The point defect Si_i[0] in Ti4SiC2As (P-6m2) (calculated in a cell of 32 atoms) was studied in mBEEF, where its density of states within about 0.4 eV of the Fermi energy equals 0.442 states/eV per atom. C substituting for N in Y2PtN2 (I4/mmm) (1 in 10) was studied in DFT-PBEsol, where its density of states within about 0.4 eV of the Fermi energy equals 0.267 states/eV per atom. GaCo4V3 (Fmmm) was studied in DFT-PBEsol (remark: doubtful: it relaxed to a cell whose proportions differ from the given one's by over 8%), where its density of states within about 0.4 eV of the Fermi energy equals 0.972 states/eV per atom, its degree of spin polarisation around EF equals 44.45 % and its largest atomic spin magnetic moment equals 1.037 μ_B. Within HSEsol, the point defect V_Pt[0] (next to 4 Cu and 8 Pt) in CuPt3 (Cmmm) (calculated in a cell of 32 atoms) is found to have a density of states within about 0.4 eV of the Fermi energy of 0.620 states/eV per atom.